Calculated properties

in-plane diffusion of the Al interstitial within the (11-22) twin boundary in WC-type TaN by RPBE (remark: not checked against measurements; some host atoms leave their sites in the lowest form) => ΔE_seg (reference: same defect in bulk TaN, negative = segregation favored) -8.97 eV